Simulation summary

| Crystal | Symmetry | System | Functional | Remark | Result |
|---|---|---|---|---|---|
| Sr2ZnSb2 | Ibam, no. 72 | tin replacing antimony (SnSb), 1 out of 12 | r²SCAN | - | calculated ε(lowest unoccupied) − ε(highest occupied) 0.000 eV |
| HfCo4Ga3 | P4/mmm, no. 123 | - | LDA | - | electronic DOS in a window of about ±0.4 eV centered on the Fermi energy 0.666 states/eV per atom |
| ZrCuGa | Pnma, no. 62 | - | GGA-PBEsol | - | electronic DOS in a window of about ±0.4 eV centered on the Fermi energy 0.695 states/eV per atom |
| KNa2Sb | Fm-3m, no. 225 | (110)-oriented surface, film thickness 8.2 Å | HISS | doubtful: it includes the strain energy of another functional's geometry | specific surface energy 0.4 J/m² |